{"formula": "AgLa4Pd12", "sg": "Im-3m, cubic", "xc": "r2SCAN", "electronic DOS at the Fermi energy [per eV per atom]": 0.24}
{"formula": "ZrAs", "sg": "Fm-3m", "xc": "r2SCAN", "perceptual lightness L*": 68, "CIELAB a*": -3, "CIELAB b*": -3, "C*": 4}
{"formula": "GaHfPtRu", "sg": "I-4m2, tetragonal", "xc": "r2SCAN", "reflectance dip wavelength [nm]": 550, "reflectance at the dip minimum [%]": 47}
{"formula": "F6Rb2TlY", "sg": "P21/c, monoclinic", "xc": "r2SCAN", "average atomic basin volume of rubidium from Bader analysis [Å3]": 27.1, "average atomic basin volume of thallium from Bader analysis [Å3]": 30.3, "average atomic basin volume of yttrium from Bader analysis [Å3]": 12.3, "average atomic basin volume of fluorine from Bader analysis [Å3]": 18.3}
{"formula": "Al3SnY4", "sg": "Pmm2, orthorhombic", "xc": "r2SCAN", "DOS at EF with SOC [per eV per atom]": 0.58}
{"formula": "C9H11FN2O3", "sg": "P-1, triclinic", "xc": "r2SCAN+rVV10", "average atomic basin volume of carbon from Bader analysis [Å3]": 7.4, "average atomic basin volume of hydrogen from Bader analysis [Å3]": 5.9, "average atomic basin volume of oxygen from Bader analysis [Å3]": 16.6, "average atomic basin volume of nitrogen from Bader analysis [Å3]": 12.4, "average atomic basin volume of fluorine from Bader analysis [Å3]": 16.3}
{"formula": "CrSe4Sn", "sg": "C2/m, monoclinic", "xc": "r2SCAN+rVV10", "C44 [GPa]": 30.1, "C55 [GPa]": 11.3, "C66 [GPa]": 6.1, "C15 [GPa]": 0.0, "C25 [GPa]": -0.9, "C35 [GPa]": -11.0}
{"formula": "C2TeZr4", "sg": "R-3m, rhombohedral", "xc": "r2SCAN", "magnetisation μ0M [T]": 0.033, "spin polarization P at the Fermi energy [%]": 64}
{"formula": "C2Mn6N", "sg": "P-31m, trigonal", "xc": "r2SCAN", "remark": "metallic, and in good metals electrons carry most of the heat", "bulk-to-shear modulus ratio": 1.86, "longitudinal sound velocity [km s⁻¹]": 6.74, "transverse speed of sound [km s⁻¹]": 3.77, "mean sound velocity vm [km s⁻¹]": 4.20, "Debye temperature TD [K]": 576, "theoretical minimum κL [W/(m·K)]": 1.7}
{"formula": "Co2Pt2V", "sg": "Cmcm, orthorhombic", "xc": "r2SCAN", "average atomic basin volume of vanadium from Bader analysis [Å3]": 9.1, "average atomic basin volume of cobalt from Bader analysis [Å3]": 10.9, "average atomic basin volume of platinum from Bader analysis [Å3]": 17.5}
{"formula": "Ga4Al2Bi", "sg": "C2/m", "xc": "r2SCAN", "calculated band gap [eV]": 0.00}
{"formula": "GeLi4Pd2Tl", "sg": "P-4m2, tetragonal", "xc": "r2SCAN", "interband contribution to ε2 at 3 eV": 4.3, "interband contribution to ε2 at 5 eV": 6.2}
{"formula": "Br4I2Tl2U", "sg": "C2/m, monoclinic", "xc": "r2SCAN+U", "valence-band effective DOS at 300 K [cm⁻³]": 2.1e+20, "spacing between the uppermost valence band and the next one of like spin [eV]": 0.00, "energy distance to the opposite-spin VBM [eV]": 0.42}
{"formula": "ZrNiAl2", "sg": "Pnma", "xc": "r2SCAN", "EFG Vzz (Zr) [×10²¹ V/m²]": -5.44, "Zr quadrupolar asymmetry parameter ηQ": 0.63, "modulus of the zirconium nuclear quadrupole coupling e²Qq/h [MHz]": 23.2, "highest nuclear quadrupole resonance frequency of zirconium [MHz]": 6.52, "EFG Vzz (Ni) [×10²¹ V/m²]": 4.46, "Ni quadrupolar asymmetry parameter ηQ": 0.22}
{"formula": "Cs2KO2Pt", "sg": "Pnnm, orthorhombic", "xc": "HSE06", "calculated band gap [eV]": 1.41}
{"formula": "BiLi2Te4Y", "sg": "P2/m, monoclinic", "xc": "HSE06", "calculated min. direct gap [eV]": 2.05, "calculated E_gap with SO coupling [eV]": 1.23, "calculated minimum direct band gap with spin-orbit coupling [eV]": 1.31}
{"formula": "Ca2PPd2", "sg": "Immm, orthorhombic", "xc": "r2SCAN", "reflectance dip wavelength [nm]": 400, "reflectance at the dip minimum [%]": 35}
{"formula": "Ca2FeGaO5", "sg": "Pnma", "xc": "HSE06", "calculated min. direct gap [eV]": 3.34}
{"formula": "O8PuRb4Y3", "sg": "R-3m, rhombohedral", "xc": "r2SCAN+U", "convex hull distance ΔE_hull [meV atom⁻¹]": 0.0, "density [g/cm^3]": 5.83}
{"formula": "Sb2Sc3", "sg": "Pnma, orthorhombic", "xc": "r2SCAN", "closest Sc–Sb contact distance [angstrom]": 2.90}
{"formula": "BaCuP2Zn", "sg": "C2/m, monoclinic", "xc": "r2SCAN", "interband contribution to ε2 at 0.5 eV": 6.6, "interband contribution to ε2 at 0.75 eV": 8.2, "interband contribution to ε2 at 1 eV": 10, "interband contribution to ε2 at 1.25 eV": 6.6, "interband contribution to ε2 at 1.5 eV": 6.4, "interband contribution to ε2 at 2 eV": 5.8}
{"formula": "BiLa3Sn4", "sg": "I4/mcm, tetragonal", "xc": "r2SCAN", "interband contribution to ε2 at 0.5 eV": 56, "interband contribution to ε2 at 0.75 eV": 32, "interband contribution to ε2 at 1 eV": 26, "interband contribution to ε2 at 1.25 eV": 29, "interband contribution to ε2 at 1.5 eV": 26, "interband contribution to ε2 at 2 eV": 21}
{"formula": "C19H16ClNO3", "sg": "P21, monoclinic", "xc": "r2SCAN+rVV10 shifted to the HSE06 gap", "refractive index n (λ → ∞)": 1.81, "high-frequency relative permittivity": 3.28, "index of refraction at 589 nm": 1.90, "long-wavelength refractive-index anisotropy": 0.167, "optical birefringence at 589 nm": 0.205, "Abbe no.": 11}
{"formula": "Gd(OH)2Cl", "sg": "Pnma", "xc": "r2SCAN+rVV10", "Weiss constant θ [K]": -3.5}